Computed values

La2RhGa (Amm2)
functional: SevenNet-l3i5 (machine-learned potential)
remark: doubtful: it relaxed to a cell whose proportions differ from the given one's by over 8%
GH: 14.62 GPa
E_Hill: 40.83 GPa
ν (Hill average): 0.396
longitudinal wave velocity of the polycrystalline aggregate: 3.429 km s⁻¹
polycrystalline shear wave velocity: 1.423 km s⁻¹
Debye temperature ΘD from the average sound velocity: 162.0 K

Ag2GaO4 (I41/a)
functional: PBEsol
formation energy per atom: -0.6 eV/atom

Mg2SnPbS2Se2 (Cm), +2% axial strain in the [001] direction
functional: r²SCAN
strain energy per atom: 1.581 meV atom⁻¹
uniaxial stress σ (positive in tension): 1.103 GPa

HgP2 (P-3m1)
functional: r2SCAN+rVV10
calculated min. direct gap: 0.477 eV

ScNiC2 (Amm2)
functional: LDA
average volume per atom: 10 Å3/atom

Li2GaBSe4 (I-4)
functional: SCAN+rVV10
calculated bandgap: 2.9 eV

ZrMoSe3Te (P3m1), +4.5% shear strain between [1-100] and [0001]
functional: LDA
electronic density of states near the Fermi level (within about 0.2 eV): 0.353 states/eV per atom

Sb4Si3GeS4 (I-42m)
functional: SCAN
electronic density of states near the Fermi level (within about 0.4 eV): 0.439 states/eV per atom

Pd3O8 (R-3)
functional: r²SCAN
lowest zone-centre optic mode frequency (negative when imaginary): 135.8 cm⁻¹

Rb2AuI (P4/mmm)
functional: BEEF-vdW
formation energy per atom: -1.1 eV/atom

Sc6BiSb2S3 (C2/m)
functional: HSE06
electronic density of states near the Fermi level (within about 0.4 eV): 0.369 states/eV per atom
highest phonon frequency at q = 0 for the cell used in the calculation: 301.8 cm⁻¹
alloy formation enthalpy from the R-3m parent compounds Sc2BiS and Sc2SbS: 1.266 meV atom⁻¹

Pb3SnSe4 (R-3m)
functional: CHGNet 0.3.0 (machine-learned potential)
remark: without LO-TO splitting
highest-frequency Γ mode without LO–TO splitting: 107 cm⁻¹

MgCdHg2Se4 (I-42m), -1.6% uniaxial strain along [100]
functional: HSE06
average volume per atom: 28 Å3/atom

W5Ru3 (Pm)
functional: TPSS
remark: doubtful: it includes the strain energy of another functional's geometry
formation energy per atom: 0.1 eV/atom

HfTiSi (P4/nmm), +1.6% axial strain in the [110] direction
functional: r2SCAN+SOC
electronic density of states near the Fermi level (within about 0.2 eV): 0.782 states/eV per atom
strain energy per atom: 2.814 meV atom⁻¹
uniaxial stress σ (positive in tension): 3.389 GPa

VMo2CrO6 (R3), under 4 GPa
functional: HSE06
average volume per atom: 9 Å3/atom

Na4Ni5Pd (Cm)
functional: HISS
electronic density of states near the Fermi level (within about 0.4 eV): 0.259 states/eV per atom
spin polarization near EF: -7.73 %
largest atomic spin magnetic moment: 1.036 μB

KNa2PO4 (I-42m)
functional: PBEsol
ε(0): 7

Zr5CN4 (P-6m2), on the lattice of Nb5CN4
functional: PBEsol
calculated bandgap: 0.0 eV

NaMgBN2 (I-4m2)
functional: PBEsol
C13: 54.00 GPa
C33: 111.2 GPa
C44: 7.42 GPa
ν (Hill average): 0.394
longitudinal wave velocity of the polycrystalline aggregate: 6.927 km s⁻¹
polycrystalline shear wave velocity: 2.902 km s⁻¹

Mg4Pt3AuGa2 (C2)
functional: HSE12s
electronic density of states near the Fermi level (within about 0.2 eV): 0.278 states/eV per atom

Mg4ZnO5 (Immm), -1% equibiaxial strain in (010)
functional: PBEsol
average volume per atom: 9 Å3/atom

InAl2GaAsBi3 (Pm), under 1 GPa
functional: r²SCAN
lowest zone-centre optic mode frequency (negative when imaginary): 17.90 cm⁻¹

delta-NbNi3, +2% axial strain in the [010] direction
functional: v2-sregTM
electronic density of states near the Fermi level (within about 0.2 eV): 0.677 states/eV per atom